Calculated properties

- monoclinic FI (P21/c): vdW-DF-cx (remark: doubtful: it includes the strain energy of another functional's geometry) heat of formation -1.1 eV per atom
- monoclinic ordered Sn0.25Si0.375Ge0.375 (Pm): HISS+SOC (remark: doubtful) computed band-gap energy 0.5 eV